Simulation summary

Formula  Symmetry  Case  Method  Lowest zone-center optical phonon frequency (negative if imaginary) [cm⁻¹]
cubic zirconium platinum silicide ZrPtSi  F4̄3m  constrained to the TiPtSi lattice  PBE  251.7